First-principles data

Bi₂SeSTe (space group Cm) by HSE06+D3(BJ) -> calculated band gap 1.35 eV